First-principles data

Al₃InP₃Sb (Pmm2), +3% biaxial strain in the (001) plane, other dimensions held by r²SCAN-L -> strain energy per atom 19.71 meV per atom, mean biaxial stress (tension positive) 4.393 GPa